[r2SCAN ΔSCF on r2SCAN+rVV10 geometries] hydroxylated α-Al2O3(0001) (15.3 bridging OH/nm²), N atom (in a molecule with no bond to the surface; bonded to 2 C and Hf; one of 4 alike) of intact adsorbed Hf(NEt2)4, adsorbed at an areal density of 0.73/nm² (remark: its lab check passed, but had no case like this): N 1s binding energy (referenced to the vacuum level of the adsorbate-free surface, calibrated to one measured line) = 401.89 eV
[r2SCAN ΔSCF on r2SCAN+rVV10 geometries] bare (0001)-oriented β-Si3N4 surface, surface N atom (bonded to 2 Si, and to Si of the adsorbate; 0.1 Å below the adsorbate-free surface's top heavy atom; one of 2 alike) beside intact adsorbed Si2Cl6, adsorbed at an areal density of 0.67/nm² (remark: its lab check passed, but had no case like this; the surface is metastable, as it has a lower form; partly dissociated, with a bond stretched by over 18%; at best metastable, as a reacted form is lower): N 1s binding energy (referenced to the vacuum level of the adsorbate-free surface, calibrated to one measured line) = 402.81 eV, N 1s BE shift from the substrate signal = 0.18 eV, initial-state component of the N 1s binding energy shift with respect to the substrate line = 0.46 eV, N 1s final-state shift vs. the substrate line = -0.28 eV
[PBEsol ΔSCF on r2SCAN+rVV10 geometries] surface-hydroxylated m-ZrO2(001) (7.5 OH_br/nm²), N atom (in C4H13HfN2O; bonded to 2 C and Hf; one of 2 alike) of the adsorbed product of the step O-Hf(NMe2)3* + H2O → O-Hf(NMe2)2(OH)* + HNMe2 (earlier: Hf(NMe2)4 binds at O-H and loses NMe2 as HNMe2), adsorbed at an areal density of 0.93/nm² (remark: its lab check passed, but had no case like this; the product may have lower forms): N 1s binding energy (referenced to the vacuum level of the adsorbate-free surface, calibrated to one measured line) = 402.50 eV